Calculations on Hf substituting for Ti in cubic TiH2 (1 in every 16 substituted) with r²SCAN yield a substitution energy of 0.07 eV.

With r²SCAN, we obtain for Mg2AsI (P3m1, #156) ((0001) biaxial strain ε_∥ = -0.75%, ordered-cell indexing) a calculated max. energy gap near E_F of 1.364 eV and a calculated energy of the lowest unoccupied state relative to the highest occupied state of 1.364 eV.

With revPBE, we obtain for the (100) surface of SrSnP (P4/nmm) (10.8 Å film) (remark: doubtful: it includes the strain energy of another functional's geometry) an E_surf of 0.64 J m-2.

Calculations on 1T-PtSSe with DFT-LDA (remark: doubtful: it includes the strain energy of another functional's geometry) yield a heat of formation of -0.47 eV/atom.

With r²SCAN, we obtain for the (010) face of AlSc4N5 (Immm, #71) (slab thickness = 6.7 Å) an E_vac − E_CBM of 2.94 eV.

With PBE+D4, we obtain for the (110) face of AlN (Fm-3m, #225) (slab thickness = 5.7 Å) an ionization potential (IP) of 4.60 eV. Experimentally, AlN (P63mc) has an ionisation energy of 9.5 eV (air-exposed epitaxial film, unchanged after sputter and anneal, synchrotron ARUPS).

With DFT-LDA, we obtain for Si4C3Sn (P3m1, #156) a density of states within about 0.4 eV of the Fermi energy of 0.276 states/eV per atom.

With GGA-PBE, we obtain for the (100) face of GaIn2N3 (I-4m2, #119) (slab thickness = 3.4 Å) an average distance from each atom to its closest neighbor of 1.966 angstrom, a slab thickness between the outermost nuclei of 4.900 angstrom and a shortest interatomic contact of 1.860 angstrom.

With vdW-DF-C09, we obtain for the (110) face of rock-salt TaC (slab thickness = 9.4 Å) a work function of 3.93 eV. In experiments on TaC (Fm-3m), the work function is 3.7 eV (approximate, in vacuum).

Calculations on a neutral N-on-P antisite (site 2 of 2) in In3NPAs (P3m1) (36-atom cell) with GGA-PBEsol yield a calculated energy of the lowest unoccupied state relative to the highest occupied state of 0.000 eV.

With DFT-LDA, we obtain for SnGeSi4O12 (C2, #5) (remark: doubtful: it includes the strain energy of another functional's geometry) an enthalpy of mixing ΔH_mix from the C2 end members GeSi2O6 and SnSi2O6 of 1.339 meV/atom.

Calculations on the (001) face of NbYO4 (P21, #4) (slab thickness = 5.3 Å) with MACE-MPA-0+D3(BJ) (machine-learned potential) yield an E_surf of 2.24 J m-2.